When GaAs (F-43m) (in tension along [211], other stresses relaxed) is calculated with r²SCAN, the lowest phonon frequency at 15% tensile strain (small-supercell wavevectors, translational modes excluded, negative if imaginary) is 2.01 THz.

When Ti_Ge in alpha-germanium(II) telluride (R3m, no. 160) is calculated with r2SCAN+rVV10 with HSE06 band edges (remark: spin-orbit coupling matters here, and is left out; less sure for a partly filled d or f shell; a charge may not be stable; this method missed its lab check), the double donor level (2+/+) above Ev is 0.08 eV and the double donor level (2+/+) below Ec is 0.64 eV.

We ran r2SCAN-D4//ωB97X-D3(BJ) on gaseous WF(OH) (name: fluoro(hydroxo)tungsten) (remark: the singlet is spin-contaminated, so the true gap is probably about twice this; a ground state's spin is unsure) and found that its singlet–triplet electronic energy gap (ES − ET) is -0.12 eV.

When a Zn atom (bonded to 4 O at 1.97 to 2.01 Å) in amorphous ternary oxide containing indium and zinc in a mole ratio of 1 to 5 (undefected host, quenched structure no. 2) is calculated with r2SCAN with semicore states (remark: such values missed their lab check; a learned potential made the glass), the C_Q(⁶⁷Zn) is -18.5 MHz.

We ran RPBE on rescaled r2SCAN geometries on vacancy-trapped carbon in copper (Cu) (Fm3̄m, no. 225) (carbon uptake from CH₄ with H₂ evolution, at a site bordered by 5 Cu, counting the cost of creating the vacancy) (remark: not checked against measurements) and found that its heat of solution without zero-point correction is 4.91 eV and its impurity solution energy after r2SCAN zero-point correction is 4.35 eV.

We ran rev-vdW-DF2//r2SCAN+rVV10 on the reaction HfI4 → HfI3* + I* at a full inhibitor layer of (dimethylamino)trimethylsilane (bound by SiMe3(NMe2) → SiC5H14N* + ½ H2; 2.0 per nm²) on clean (110) facet of W (1.48 nm² supercell) (remark: not checked against measurements; the inhibitors move aside, over an unknown barrier; the top may be a constrained point on the way into the layer) and found that its transition-state level, with the zero of energy at the separated reactants is -0.24 eV and its shift of the transition-state energy by the inhibitor, inhibited less uninhibited surface, each at its best site is 4.46 eV.

We ran r2SCAN + harmonic transition-state theory on regular O atom near the a-HfO₂/a-In₃GaZn₂O₈ interface (3.9 Å into the amorphous In3GaZn2O8 from interface 2, total charge +1, reaction: O-H → H on another O, sought towards the channel's middle) (remark: one path at one site in one model; the products have a lower arrangement; only H's modes are counted; no tunnelling; not checked against measurements) and found that its reverse H/D kinetic isotope effect at 125 °C is 3.8 and its reverse H/D kinetic isotope effect at 400 °C is 2.3.

We ran ωB97M-V without VV10//ωB97X-D3(BJ) on gaseous Rh(Me-amd)(CO) (name: carbonyl(N,N'-dimethylacetamidinato)rhodium) (remark: not checked against measurements) and found that its mean static electronic polarizability ⟨α⟩ is 17.6 Å^3.

We ran one-shot HSE06 on r2SCAN+rVV10 orbitals and geometries on a free-standing (-201) film of 6 cation layers cut from β (C2/m) Ga2O3 (indexed on a 12.2 × 3.0 × 5.8 Å cell, 2×1 cell, with 2 × (O replaced by NH) on each face per 45 Å² cell) (remark: not checked against measurements) and found that its surface energy σ (mean of both faces, relative to the crystal and free NH3 and H2O at 0 K) is 1.23 J/m², its energy relative to the bulk β (C2/m) phase and free NH3 and H2O at 0 K is 286.8 meV per cation and its surface functionalization energy per O replaced by NH (from the bare film, reactant NH₃, byproduct H₂O, negative if downhill) is 0.397 eV.

When Hf₀.₅Zr₀.₅O₂:Si (6.25 cat%) in the monoclinic P21/c phase (film constrained in plane to the (111) net of the polar phase, biaxially strained by -2%, own lowest-energy orientation, alloy modeled by one Hf₁₅Zr₁₅Si₂O₆₄ SQS) is calculated with r2SCAN+rVV10 (remark: the monoclinic phase is strongly distorted), the effective coordination number of O is 3.0 and the average length of bonds to O is 2.070 Å.

We ran HISS on an O vacancy holding one H in amorphous Ga-Zn oxide (Ga:Zn = 5:1) (remark: a learned potential made the glass; not checked against measurements) and found that its SD over sites of the lowest one-hop barrier from H on a metal to a hydroxyl, charge state +1 is 0.29 eV and its standard deviation over sites of the lowest single-hop migration barrier for H moving between metal atoms, charge state +1 is 0.58 eV.

We ran RPBE//r2SCAN+rVV10 on the reaction H(g) + Cl* → HCl(g) (abstraction by a radical) at a surface Si atom on chlorine-terminated Si(111) surface (1.15 nm² surface cell) (remark: r2SCAN+rVV10 missed its lab check on barriers) and found that its activation energy with respect to the adsorbed reactant is 0.20 eV, its ΔE‡ measured from the infinitely separated reactants is 0.25 eV, its activation energy of the reverse reaction starting from the adsorbed products is 1.01 eV and its overall activation energy, largest rise from any state to a later one, with desorption included is 0.25 eV.

When an adatom of Se on free-standing monolayer 2H-MoTe2 is calculated with HSE06 (remark: such sites, shapes and spins missed their lab check), the net magnetic moment from spin at q = 0 is 0.0 μ_B, the nearest-neighbour Se–Te distance in charge state 0 is 2.40 Å, the h_Se above the outer atomic plane (q = 0) is 2.24 Å, the Bader net charge on selenium in charge state 0 is -0.49 e, the nearest-neighbour Se–Te distance in charge state -1 is 2.42 Å and the h_Se above the outer atomic plane (q = -1) is 2.19 Å.

We ran detailed balance with unit sticking on rev-vdW-DF2 on RhI₃* on Al/Rh-terminated RhAl(110) (remark: this method missed its lab check on binding energies; some starts fell apart, so it may be short-lived) and found that its lg(k_des/s⁻¹) at T = 200 °C is -47.3, its lg(k_des/s⁻¹) at T = 300 °C is -35.9 and its lg(k_des/s⁻¹) at T = 400 °C is -27.9.

We ran HSE06 on Cr on Si's site in α-quartz SiO2 (P3221) (charge -1, spin 3/2, about C2 symmetry, nucleus: Cr with 4 O at 1.83 to 1.85 Å, part of the defect and with the most spin) (remark: transition-metal guests' couplings missed their lab check; the orbital term is left out, and may be large) and found that its ⁵³Cr isotropic HFCC a_iso is 27.6 MHz and its b(⁵³Cr) (hyperfine convention A∥ = a_iso + 2b) is 4.40 MHz.

When the (101) surface of NiSi (Pnma) (outer planes as cut: Si/Si/Si/Ni at depths of 0.0/0.7/1.4/1.5 Å, axes: 5.2 × 3.4 × 5.6 Å) is calculated with optB88-vdW//rev-vdW-DF2 (remark: not checked against measurements), the electron work function is 5.09 eV. When NiSi (Pnma) is measured, the work function is 4.84 eV.

We ran r²SCAN on H_O (one H on an O site) in amorphous In-Ga-Zn oxide with In:Ga:Zn = 10:1:1 (q = +1, d(H–In) = 1.94 Å, 1.96 Å, d_min(H···O) = 2.55 Å) (remark: a learned potential made the glass; this method's wavenumbers just missed their lab check) and found that its ω_max of H (harmonic) is 1306 cm-1 and its Bader charge of the hydrogen atom is -0.45 e.

We ran optB88-vdW//r2SCAN+rVV10 on bis(tert-butylimido)bis(dimethylamido)molybdenum adsorbed on a full inhibitor layer of acetic acid (bound by AcOH → C2H3O2* + ½ H2; 5.6 per nm²) on bare TiN(100) (1.78 nm² cell) (remark: not checked against measurements; its electronic state is in doubt) and found that its energy of molecular adsorption, with negative values meaning bound is -0.82 eV.

We ran r2SCAN+rVV10 on COS-adsorbed hydroxylated anatase TiO₂ (001) surface, 4.7 terminal OH groups/nm² (adsorbed without dissociation, 0.78/nm²) (remark: the real surface's reconstruction is left out) and found that its total Bader charge summed over the adsorbate atoms, net of nuclear charge is 0.01 e and its ΔE_vac on adsorption is -0.07 eV.

When the dissociative attachment process e + CF₃CH₂CH₃ → F⁻ + CH₃CH₂CF₂ in the gas phase (parent molecule: 1,1,1-trifluoropropane) is calculated with PBE0-D3(BJ)//ωB97X-D3(BJ) (remark: not checked against measurements), the 0 K thermochemical limit for the reaction is 2.06 eV.

We ran HSEsol on Zn_Ga in indium gallium zinc oxide (InGaZnO₄) (P2/m, no. 10) (no cation disorder, lowest-energy defect geometry at each charge) (remark: not checked against measurements) and found that its V_rel (q = -1, EF = VBM) is 1.7 Å^3, its relaxation volume (charge state -1, electron reservoir at the CBM) is -2.0 Å^3, its strain derivative of the defect formation energy, dE_f/dε, for biaxial tension in the (001) plane, q = -1, EF at the VBM is -86 meV/% and its dE_f/dε (uniaxial stress ∥ [100], tensile ε > 0, q = -1, EF = E_VBM) is -9 meV/%.

When tetragonal (P42/nmc) Hf0.5Zr0.5O2 with Er on 6.25% of the cation sites and compensating vacancies on 1.56% of the O sites (clamped to the polar phase's (111) plane at 0% biaxial strain, in its own lowest orientation, one quasi-random Hf15Zr15Er2O63 cell) is calculated with r2SCAN+rVV10, the average Born effective charge of Er is 3.97 e, the average Born effective charge of Hf is 5.27 e, the average Born effective charge of Zr is 5.38 e and the average Born effective charge of O is -2.66 e.

When a 5-layer stack of BN in Ab Bc Cb Ba Ac stacking (site order: bottom to top, uppercase = anion) is calculated with optB86b-vdW (remark: not checked against measurements), the lattice parameter fixed to that of the isolated monolayer is 2.510 Å, the interlayer binding energy per van der Waals gap is 25.48 meV/Å^2, the electrostatic potential difference (vacuum above minus vacuum below) is 432.6 mV and the out-of-plane 2D polarization (positive upward) is 3.830 pC/m.

We ran HISS on ordinary Ga–O bond in the vicinity of the interface of amorphous HfO₂ on amorphous InGa₃Zn₂O₈ (1.6 Å into the amorphous InGa3Zn2O8 from interface 2, total charge 0, reaction: among the atoms of Ga-O + H2, a step that breaks Ga-O, In-O, In-O, Hf-O, Hf-H and H-H and forms In-H, O-Hf and O-H) (remark: one path at one site in one model; a more direct path may be much lower; not checked against measurements) and found that its energy at the top of the minimum-energy path relative to the unreacted neutral site and isolated H₂ is 1.90 eV.

When the gas-phase reaction MnCp(CO)2(OH2) → MnCp(CO)(OH2) + CO is calculated with PBE0-D3(BJ), the d_reactant(Mn-C), leaving ligand is 1.765 Å, the summed Wiberg-Mayer bond order to the departing ligand is 1.13, the relaxed force constant of the cleaved bond, before cleavage is 335 N/m, the q_Bader(leaving ligand) in the reactant is -0.34 e and the electronic dissociation energy with fragments kept at their geometries in the reactant is 255 kJ mol⁻¹.

When the gas-phase dissociative ionization e⁻ + Cu(OiPr) → Cu + OiPr⁺ (rearranged) + 2 e⁻ is calculated with B2GP-PLYP-D3(BJ)//ωB97X-D3(BJ) (remark: not checked against measurements), the 0 K thermochemical limit for the reaction is 8.28 eV.

When polar orthorhombic HfO₂ (space group 29) with cation-site Er at 12.5% and compensating O vacancies on 3.12% of the O sublattice (fully relaxed, single Hf₂₈Er₄O₆₂ SQS) is calculated with PBEsol (remark: not checked against measurements), the lattice parameter a is 5.237 Å, the b-axis length is 5.052 Å and the unit-cell dimension along the c axis is 5.101 Å.

When gaseous Ir(CO)(py) (name: carbonyl(pyridine)iridium) is calculated with ωB97M-V//ωB97X-D3(BJ) (remark: not checked against measurements), the first adiabatic ionization energy is 6.94 eV.

We ran r2SCAN+rVV10 on the reaction P=O + NH3 → P(NH2)-OH of one molecule with one P=O bond in phosphosilicate glass (PSG) with P:Si = 1:8 (Si₃₂P₄O₇₄ model) (at one 1.45 Å bond picked for a low transition state and for a low product, with the attacked P bonded to 4 O, and the double bond's O to 1 P, in the product) (remark: the glass is a bond-switching model) and found that its distance from the attacked P to the double bond's O is 1.67 Å, its P–N_mol distance at the attacked P is 1.61 Å, its N(molecule)–H(transferred) distance is 2.88 Å and its distance from the double bond's O to the transferred H is 0.98 Å.

We ran r²SCAN on a freestanding 3.1-nm-thick (111)-oriented thin film of gold (Au) (Fm3̄m, no. 225) (decomposed using atomic-sphere projections, conduction along [101̄] at 300 K, film of 13 atomic planes) and found that its fraction of the ballistic conductance carried by layer 1 from the top is 8.2 %, its fraction of the ballistic conductance carried by layer 2 from the top is 7.5 %, its fraction of the ballistic conductance carried by layer 3 from the top is 7.6 %, its fraction of the ballistic conductance carried by layer 4 from the top is 7.6 %, its fraction of the ballistic conductance carried by layer 5 from the top is 7.6 % and its fraction of the ballistic conductance carried by layer 6 from the top is 7.6 %.

When polar orthorhombic HfO₂ with both Si substitution (3.12% of cation sites) and uncompensated O-site vacancies (1.56% of O sites) (fully relaxed, single Hf₃₁SiO₆₃ SQS) is calculated with HSE06 (remark: not checked against measurements), the calculated bandgap (counting any defect levels) is 2.44 eV.

We ran PBEsol on r2SCAN geometries on Cu-for-Ta substitution in amorphous Ru₅₀Ta₅₀ (sample mean, one value per site) (remark: not checked against measurements; a learned potential made the glass; only 2 sites gave a value) and found that its ΔE_sub, reference: bulk Cu, bulk Ta is 0.97 eV.